Relaxed structures from a DFT study of HCOOH adsorbed on Pt(111)

They can include metastable forms and reference structures, such as a clean host or a free molecule. Learned potentials proposed many of the starting structures, and made any amorphous part.

A slab (CH2O2Pt76), relaxed in rev-vdW-DF2 with the first 38 atoms held:
81
Lattice="12.1874 0 0 -6.0937 10.5546 0 0 0 25" pbc="T T F"
Pt 0 0 6
Pt 4.811 0.555 6
Pt 9.622 1.111 6
Pt 2.245 1.667 6
Pt 7.056 2.222 6
Pt -0.321 2.777 6
Pt 4.49 3.333 6
Pt 9.301 3.889 6
Pt 1.924 4.444 6
Pt 6.735 5 6
Pt -0.641 5.555 6
Pt 4.169 6.111 6
Pt -3.207 6.666 6
Pt 1.604 7.222 6
Pt 6.414 7.777 6
Pt -0.962 8.333 6
Pt 3.849 8.888 6
Pt -3.528 9.444 6
Pt 1.283 9.999 6
Pt 3.207 0.37 8.283
Pt 8.018 0.926 8.283
Pt 0.641 1.481 8.283
Pt 5.452 2.037 8.283
Pt 10.263 2.592 8.283
Pt 2.886 3.148 8.283
Pt 7.697 3.703 8.283
Pt 0.321 4.259 8.283
Pt 5.132 4.814 8.283
Pt -2.245 5.37 8.283
Pt 2.566 5.925 8.283
Pt 7.377 6.481 8.283
Pt 0 7.036 8.283
Pt 4.811 7.592 8.283
Pt -2.566 8.147 8.283
Pt 2.245 8.703 8.283
Pt -5.132 9.258 8.283
Pt -0.321 9.814 8.283
Pt 4.49 10.369 8.283
Pt 1.608 0.184 10.542
Pt 11.234 1.296 10.541
Pt 8.665 2.404 10.536
Pt 1.29 2.963 10.537
Pt 6.096 3.519 10.541
Pt -1.278 4.071 10.541
Pt 3.528 4.627 10.537
Pt 8.341 5.181 10.543
Pt 0.965 5.739 10.543
Pt 5.775 6.294 10.543
Pt -1.603 6.848 10.536
Pt 3.21 7.407 10.541
Pt -4.164 7.959 10.537
Pt 0.645 8.516 10.539
Pt 5.459 9.073 10.542
Pt 2.893 10.186 10.534
Pt 6.406 0.74 10.565
Pt 3.861 1.837 10.576
Pt -1.916 9.639 10.566
Pt 0.006 0.011 12.84
Pt 9.635 1.121 12.834
Pt 2.229 1.684 12.843
Pt 7.083 2.25 12.822
Pt -0.314 2.79 12.837
Pt 4.5 3.374 12.832
Pt 9.316 3.9 12.836
Pt 1.932 4.454 12.838
Pt 6.747 5.015 12.84
Pt -0.633 5.558 12.836
Pt 4.177 6.126 12.837
Pt -3.199 6.674 12.837
Pt 1.615 7.227 12.836
Pt 6.419 7.786 12.836
Pt -0.948 8.317 12.823
Pt 3.863 8.896 12.835
Pt -3.54 9.439 12.828
Pt 1.314 9.996 12.816
Pt 4.811 0.573 12.926
H 3.026 1.771 14.881
O 5.042 0.42 15.119
O 3.282 1.672 15.869
C 4.352 0.941 16.004
H 4.638 0.798 17.059

A slab (CH2O2Pt76), relaxed in rev-vdW-DF2 with the first 38 atoms held:
81
Lattice="12.1874 0 0 -6.0937 10.5546 0 0 0 25" pbc="T T F"
Pt 0 0 6
Pt 4.811 0.555 6
Pt 9.622 1.111 6
Pt 2.245 1.667 6
Pt 7.056 2.222 6
Pt -0.321 2.777 6
Pt 4.49 3.333 6
Pt 9.301 3.889 6
Pt 1.924 4.444 6
Pt 6.735 5 6
Pt -0.641 5.555 6
Pt 4.169 6.111 6
Pt -3.207 6.666 6
Pt 1.604 7.222 6
Pt 6.414 7.777 6
Pt -0.962 8.333 6
Pt 3.849 8.888 6
Pt -3.528 9.444 6
Pt 1.283 9.999 6
Pt 3.207 0.37 8.283
Pt 8.018 0.926 8.283
Pt 0.641 1.481 8.283
Pt 5.452 2.037 8.283
Pt 10.263 2.592 8.283
Pt 2.886 3.148 8.283
Pt 7.697 3.703 8.283
Pt 0.321 4.259 8.283
Pt 5.132 4.814 8.283
Pt -2.245 5.37 8.283
Pt 2.566 5.925 8.283
Pt 7.377 6.481 8.283
Pt 0 7.036 8.283
Pt 4.811 7.592 8.283
Pt -2.566 8.147 8.283
Pt 2.245 8.703 8.283
Pt -5.132 9.258 8.283
Pt -0.321 9.814 8.283
Pt 4.49 10.369 8.283
Pt 1.603 0.18 10.537
Pt 6.416 0.741 10.543
Pt 11.229 1.29 10.538
Pt 3.853 1.849 10.541
Pt 8.664 2.405 10.543
Pt 6.1 3.519 10.537
Pt -1.28 4.071 10.542
Pt 8.345 5.184 10.543
Pt 5.78 6.292 10.538
Pt -1.599 6.852 10.538
Pt 3.211 7.407 10.541
Pt -4.165 7.96 10.542
Pt 0.641 8.518 10.537
Pt 5.455 9.069 10.544
Pt -1.923 9.629 10.544
Pt 2.888 10.182 10.543
Pt 1.29 2.968 10.559
Pt 3.523 4.627 10.56
Pt 0.971 5.731 10.559
Pt 0.009 0.008 12.839
Pt 4.823 0.56 12.842
Pt 9.628 1.119 12.837
Pt 2.261 1.651 12.827
Pt 7.068 2.229 12.838
Pt -0.328 2.775 12.829
Pt 4.516 3.331 12.828
Pt 9.304 3.897 12.84
Pt 6.745 5.008 12.838
Pt -0.653 5.569 12.829
Pt 4.192 6.134 12.826
Pt -3.202 6.677 12.838
Pt 1.611 7.253 12.826
Pt 6.427 7.786 12.838
Pt -0.954 8.342 12.837
Pt 3.86 8.902 12.84
Pt -3.52 9.448 12.839
Pt 1.291 10.013 12.838
Pt 1.931 4.457 12.887
O 1.927 4.526 15.216
H 2.258 2.51 15.496
C 2.102 3.525 15.901
O 2.122 3.556 17.228
H 1.979 4.484 17.516

A slab (CH2O2Pt76), relaxed in rev-vdW-DF2 with the first 38 atoms held:
81
Lattice="12.1874 0 0 -6.0937 10.5546 0 0 0 25" pbc="T T F"
Pt 0 0 6
Pt 4.811 0.555 6
Pt 9.622 1.111 6
Pt 2.245 1.667 6
Pt 7.056 2.222 6
Pt -0.321 2.777 6
Pt 4.49 3.333 6
Pt 9.301 3.889 6
Pt 1.924 4.444 6
Pt 6.735 5 6
Pt -0.641 5.555 6
Pt 4.169 6.111 6
Pt -3.207 6.666 6
Pt 1.604 7.222 6
Pt 6.414 7.777 6
Pt -0.962 8.333 6
Pt 3.849 8.888 6
Pt -3.528 9.444 6
Pt 1.283 9.999 6
Pt 3.207 0.37 8.283
Pt 8.018 0.926 8.283
Pt 0.641 1.481 8.283
Pt 5.452 2.037 8.283
Pt 10.263 2.592 8.283
Pt 2.886 3.148 8.283
Pt 7.697 3.703 8.283
Pt 0.321 4.259 8.283
Pt 5.132 4.814 8.283
Pt -2.245 5.37 8.283
Pt 2.566 5.925 8.283
Pt 7.377 6.481 8.283
Pt 0 7.036 8.283
Pt 4.811 7.592 8.283
Pt -2.566 8.147 8.283
Pt 2.245 8.703 8.283
Pt -5.132 9.258 8.283
Pt -0.321 9.814 8.283
Pt 4.49 10.369 8.283
Pt 1.607 0.184 10.539
Pt 6.421 0.741 10.542
Pt 3.855 1.854 10.534
Pt 8.664 2.406 10.541
Pt 6.102 3.518 10.541
Pt 3.534 4.626 10.536
Pt 8.346 5.185 10.537
Pt 0.964 5.741 10.541
Pt 5.778 6.294 10.541
Pt -1.604 6.849 10.536
Pt 3.209 7.403 10.543
Pt -4.167 7.961 10.543
Pt 0.643 8.517 10.543
Pt 5.453 9.071 10.536
Pt -1.921 9.629 10.541
Pt 2.892 10.181 10.537
Pt 11.233 1.307 10.566
Pt 1.274 2.963 10.566
Pt -1.27 4.06 10.576
Pt 4.826 0.564 12.835
Pt 9.611 1.108 12.828
Pt 2.277 1.665 12.817
Pt 7.062 2.234 12.84
Pt 4.503 3.344 12.834
Pt 9.285 3.908 12.842
Pt 1.952 4.473 12.823
Pt 6.742 5.013 12.837
Pt -0.631 5.597 12.832
Pt 4.184 6.123 12.836
Pt -3.2 6.679 12.838
Pt 1.615 7.238 12.84
Pt 6.423 7.782 12.836
Pt -0.954 8.349 12.837
Pt 3.857 8.897 12.836
Pt -3.516 9.45 12.836
Pt 1.288 10.009 12.836
Pt -6.079 10.54 12.822
Pt -0.32 2.795 12.926
H -2.037 4.09 14.871
O -0.099 2.634 15.12
O -1.786 3.989 15.858
C -0.758 3.2 16.001
H -0.481 3.051 17.057

A slab (CH2O2Pt76), relaxed in rev-vdW-DF2 with the first 38 atoms held:
81
Lattice="12.1874 0 0 -6.0937 10.5546 0 0 0 25" pbc="T T F"
Pt 0 0 6
Pt 4.811 0.555 6
Pt 9.622 1.111 6
Pt 2.245 1.667 6
Pt 7.056 2.222 6
Pt -0.321 2.777 6
Pt 4.49 3.333 6
Pt 9.301 3.889 6
Pt 1.924 4.444 6
Pt 6.735 5 6
Pt -0.641 5.555 6
Pt 4.169 6.111 6
Pt -3.207 6.666 6
Pt 1.604 7.222 6
Pt 6.414 7.777 6
Pt -0.962 8.333 6
Pt 3.849 8.888 6
Pt -3.528 9.444 6
Pt 1.283 9.999 6
Pt 3.207 0.37 8.283
Pt 8.018 0.926 8.283
Pt 0.641 1.481 8.283
Pt 5.452 2.037 8.283
Pt 10.263 2.592 8.283
Pt 2.886 3.148 8.283
Pt 7.697 3.703 8.283
Pt 0.321 4.259 8.283
Pt 5.132 4.814 8.283
Pt -2.245 5.37 8.283
Pt 2.566 5.925 8.283
Pt 7.377 6.481 8.283
Pt 0 7.036 8.283
Pt 4.811 7.592 8.283
Pt -2.566 8.147 8.283
Pt 2.245 8.703 8.283
Pt -5.132 9.258 8.283
Pt -0.321 9.814 8.283
Pt 4.49 10.369 8.283
Pt 1.604 0.186 10.544
Pt 6.415 0.739 10.543
Pt 11.224 1.291 10.536
Pt 3.85 1.852 10.543
Pt 8.663 2.401 10.537
Pt 1.287 2.961 10.54
Pt 6.098 3.516 10.543
Pt 3.533 4.63 10.537
Pt 8.341 5.183 10.541
Pt 5.779 6.295 10.543
Pt 3.213 7.404 10.538
Pt -4.165 7.964 10.538
Pt 0.644 8.518 10.542
Pt 5.457 9.072 10.542
Pt -1.925 9.629 10.537
Pt 2.889 10.18 10.544
Pt -1.276 4.079 10.559
Pt 0.956 5.739 10.561
Pt -1.594 6.842 10.561
Pt 0.007 0.005 12.84
Pt 4.819 0.571 12.838
Pt 9.63 1.121 12.839
Pt 2.257 1.673 12.842
Pt 7.061 2.232 12.838
Pt -0.305 2.762 12.824
Pt 4.501 3.342 12.838
Pt 9.291 3.888 12.825
Pt 1.949 4.443 12.827
Pt 6.737 5.01 12.84
Pt 4.179 6.12 12.837
Pt -3.22 6.682 12.829
Pt 1.626 7.247 12.827
Pt 6.419 7.789 12.838
Pt -0.956 8.367 12.828
Pt 3.861 8.899 12.838
Pt -3.521 9.455 12.837
Pt 1.294 10.015 12.84
Pt -0.637 5.576 12.89
O -0.645 5.59 15.218
H -0.57 3.545 15.325
C -0.611 4.534 15.829
O -0.621 4.534 17.162
H -0.59 3.614 17.489
